According to DFT-r2SCAN, cation-codoped polar orthorhombic ZrO2 containing Y (9.38% of cation sites) and V (9.38% of cation sites) (stress-free, one quasi-random Zr26Y3V3O64 cell, single domain, axis 1 the long one and 3 along the polarization as counted from fluorite) (remark: not checked against measurements; the polar phase is strongly distorted) has a piezoelectric constant e31 of -2.70 C/m², a piezoelectric constant e32 of -2.47 C/m², a piezoelectric constant e15 of -0.80 C/m² and a piezoelectric constant e24 of 0.83 C/m².
According to CCSD(T)//ωB97X-D3(BJ), the gas-phase ion-pair formation e⁻ + BH2Ph → BH2⁺ + Ph⁻ + e⁻ (remark: not checked against measurements) has a thermochemical threshold energy at 0 K of 12.23 eV.
According to HSE06-D3(BJ)//r2SCAN+rVV10, the reaction N-H* + Ru(dmpd)2 → N-Ru(dmpd)* + Hdmpd (Ru(dmpd)2 = bis(2,4-dimethylpentadienyl)ruthenium) at a full inhibitor layer of acetylacetone (enol) (bound by Hacac + NH2* → C5H7O2* + NH3; 3.4 per nm²), less one molecule per cell, on NH2/NH-terminated amorphous Si3N4 (4.3 NH2/nm², 4.3 NH/nm²) (1.16 nm² cell) (remark: not checked against measurements; a higher saddle may lie on the way; its edge-sharing tetrahedra may be unusually reactive; one patch of a glass that a learned potential made; the slab has a lower form) has a transition-state energy (relative to the separated reactants) of 2.10 eV, an activation barrier (from the adsorbed state) of 2.92 eV and a shift of the transition-state energy by the inhibitor (inhibited less uninhibited surface, each at its best site) of 1.84 eV.
According to ωB97X-D3(BJ), the homogeneous gas reaction in which TaI5 and Si2H6 swap ligands to yield TaHI4 and SiH3SiH2I has an activation entropy at 298 K and 1 bar (from separated reactants, singlet path) of -167.0 J/(mol K) and a zero-point contribution to the activation enthalpy (from separated reactants, singlet path) of 4.3 kJ/mol.